Simulation summary

Crystal; System; Theory; Remark; Bond length Cl-Ti (to the surface) [Å]; Height above the adsorbate-free surface's top heavy atom [Å]
bare TiN(100); "Cl atom (bonded to Ti of the surface; one of 2 alike) of reacted SOCl2 (split into OS (on Ti) and 2 × Cl (on Ti)), coverage 0.86 per nm²"; r2SCAN+rVV10; other products may be lower; 2.29; 2.4